Simulation summary

Within r²SCAN, fluorite-type O₂Sn (remark: doubtful: it includes the strain energy of another functional's geometry) is found to have an energy relative to the P6222 phase of -204.9 meV per atom.